Computed values

r2SCAN ΔSCF on r2SCAN+rVV10 geometries gives a C atom (in CH3; bonded to 3 H, and to O of the surface) of reacted AlHMe2 (split into CH3Al (on Ir and O), H (on Ir) and CH3 (on O)) on Ir(111), with a quarter layer of O in fcc hollows (2×2) (coverage 0.98 per nm²) (remark: its lab check passed, but had no case like this; other products may be lower) a C 1s binding energy (referenced to the Fermi level, calibrated to one measured line) of 285.55 eV. rev-vdW-DF2 predicts that the NH₃ adsorbate on the mixed molybdenum/nitrogen termination of beta-Mo₂N(001) (remark: the program warned about an electronic state) has a zero-point energy change on adsorption (ΔZPE) of 0.11 eV, a sum of net atomic Bader charges over the adsorbate of 0.07 e, a ΔΦ (after minus before adsorption) at one adsorbate per 1.08 nm² of -0.64 eV and a highest harmonic vibrational frequency of the adsorbate of 3435 cm⁻¹. DFT (r2SCAN) gives an O atom (bonded to 2 In and 1 Ga; to 3 In and 1 Ga without the defect; 2.82 Å from the defect) at an O vacancy (charge +2; the missing O was bonded to 2 In and 2 Ga; nearest metals In at 2.2 Å, Ga at 2.4 Å, In at 2.5 Å, Ga at 2.6 Å and Ga at 3.4 Å) in a-In-Ga-O (cation ratio In:Ga = 3:1) (remark: not checked against measurements; a learned potential made the glass; includes a lasting rearrangement of the glass; without the cell's charged background, about 0.2 eV higher per unit of positive charge; with the core hole its sign may differ) an initial-state O 1s core-level shift (CLS) from the mean O binding energy in the defect-free film of -0.57 eV and a change in the atom's initial-state O 1s binding energy on introducing the defect of -0.23 eV. PBEsol ΔSCF on r2SCAN+rVV10 geometries predicts that a surface Al atom (bonded to 6 Ni and 4 Al, and to N of the adsorbate; 0.1 Å above the adsorbate-free surface's top heavy atom) beside intact adsorbed N2O on clean NiAl(110) slab (coverage 1.08 per nm²) (remark: its lab check passed, but had no case like this; at best metastable, as a reacted form is lower) has an Al 2p3/2 binding energy shift relative to the substrate peak of 0.26 eV. rev-vdW-DF2 gives an ordered monolayer of the thiol C4H10S (R-SH → RS* + H*, R = butyl, H* on a surface anion) on bare rutile TiO2(110) (5.23 molecules per nm², 2 per cell) (remark: this kind of calculation missed its lab check; sensitive to the slab's thickness; such changes were mostly too negative; not every molecule is bonded to the surface; protons moved, so the layer isn't quite the equation's product) a work function shift ΔΦ on coating (vacuum-level step, excluding band bending) of -0.97 eV. harmonic transition-state theory on optB88-vdW//rev-vdW-DF2 gives the reaction CH3CH(CH3)O* → CH3C(CH3)O* + H* on Cu(111) (remark: the same calculation in rev-vdW-DF2 missed its lab check on barriers) a log10 of the forward rate coefficient in s⁻¹ at 200 °C of 2.7, a log10 of the forward rate coefficient in s⁻¹ at 300 °C of 4.6, a log10 of the forward rate coefficient in s⁻¹ at 400 °C of 6.0 and a log10 kb (s⁻¹ per site, unit coverages) at 300 °C of 7.0. DFT (r2SCAN) gives an In atom (bonded to 6 O; 2.44 Å from the defect) at an O vacancy (charge +2; the missing O was bonded to 2 In and 1 Ga; nearest metals In at 2.0 Å, In at 2.4 Å, Ga at 2.6 Å, Ga at 3.0 Å and Ga at 3.4 Å) in In-Ga-Zn oxide (amorphous, 3:2:1 metal atomic ratio) (remark: such values missed their lab check, which had only other elements; a learned potential made the glass) a QCC C_Q for In-115 of -156 MHz and a ηQ of 0.75. RPBE on r2SCAN+rVV10 geometries gives single Rh atom on free-standing monolayer 1H-MoSe₂ with a V_MoSe6 vacancy complex (one Mo and its six Se neighbours missing) (remark: the same calculation in r2SCAN+rVV10 missed its lab check; includes a lasting relaxation of the sheet; the empty opening is metastable) a binding energy at the most stable site, relative to the free atom (positive = bound) of 6.05 eV and an energy of the most strongly bound site measured from the adatom state on the pristine sheet of -3.94 eV. DFT (r2SCAN) predicts that an O atom (bonded to 2 In and 2 Zn; to 3 In without the defect; 3.58 Å from the defect) at interstitial H (charge +1; as a hydroxyl; nearest metals Zn at 2.2 Å, Zn at 2.3 Å, In at 2.7 Å, In at 2.7 Å and In at 2.8 Å) in In-Ga-Zn oxide (amorphous, 4:1:1 metal atomic ratio) (remark: not checked against measurements; a learned potential made the glass; includes a lasting rearrangement of the glass; without the cell's charged background, about 0.2 eV higher per unit of positive charge; with the core hole its sign may differ) has an initial-state O 1s core-level shift (CLS) from the mean O binding energy in the defect-free film of -0.28 eV and a change in the atom's initial-state O 1s binding energy on introducing the defect of 0.35 eV. PBEsol (partly with r2SCAN force constants) + T-matrix and Boltzmann transport predicts that Zr replacing Zn in B4 zinc oxide (charge +2, no free-carrier scattering, 1e20 defects/cm³, averaged over directions) (remark: the same calculation in r2SCAN missed its lab check on dopants that give free carriers; the defect's scattering is probably a little low; the change in the bonds probably reaches beyond the atoms calculated) has a loss of lattice thermal conductivity (LTC) at 300 K of 36 % and a thermal resistivity increment ΔW (300 K) of 12 m K/kW. r2SCAN+rVV10 gives the etch step (*Si)3SiBr + HF(g) → (*Si)2SiBrF + *SiH (HF breaking the Si-Si back bond) on Si(111) with a monolayer of H (one on each outermost Si atom) (1.15 nm² cell) (remark: other bonds change too) a ΔZPE‡ (relative to the adsorbed state) of -0.14 eV, a ΔZPE (separated reactants → TS) of -0.09 eV and a ZPE correction to the reaction energy (separated reactants → product) of 0.03 eV. scalar-relativistic LDA gives the Cl–Bi pair (neutral atoms, isolated) (lowest electronic state found, relative to the separate atoms) (remark: not checked against measurements; lacks spin-orbit coupling, which matters here) a pair potential V(r) at r = 1.6 Å of 12.30 eV, a pair potential V(r) at r = 1.8 Å of 2.472 eV, a pair potential V(r) at r = 2 Å of -1.854 eV and a pair potential V(r) at r = 2.2 Å of -3.522 eV. DFT (r2SCAN) predicts that a Zn atom (bonded to 4 O; 3.68 Å from the defect) at interstitial H (charge -1; as a hydroxyl; nearest metals Zn at 2.2 Å, Ga at 2.4 Å, Ga at 2.6 Å, In at 2.7 Å and Ga at 3.1 Å) in amorphous InGaZnO4 (remark: such values missed their lab check; a learned potential made the glass; the structure isn't a minimum in HSE06; metals trap two of the electrons, and in HSE06 such forms are almost never as stable as charge +1; includes a lasting rearrangement of the glass) has a ⁶⁷Zn NQCC (C_Q) of -12.5 MHz and a ηQ of 0.34. ωB97M-V//r2SCAN+rVV10 gives the reaction Al* + F* + SiI4(g) → AlI* + SiFI3(g) at a top Al atom (originally bonded to 2 O and 2 F) on amorphous-phase Al₂O₃, θ(F) = 7.2 nm⁻² (1.11 nm² cell) (remark: not checked against measurements; one patch of a glass that a learned potential made; the surface is metastable, as it has a lower form) a reaction energy of the ligand's uptake of -0.26 eV. RPBE//rev-vdW-DF2 gives CCHCHCHCHC* dissociation to 2 CHCHC* on the Si termination of Mo₃Si(110) a transition-state energy relative to the adsorbed reactant of 1.01 eV. r2SCAN+SOC predicts that B19 MoIr in Pmma (remark: not checked against measurements) has a spin-summed Fermi surface area of 41.6 Å⁻², a Fermi velocity averaged over the Fermi surface of 6.28 ×10⁵ m/s and a Fermi-level DOS per atom of 0.656 states/(eV atom).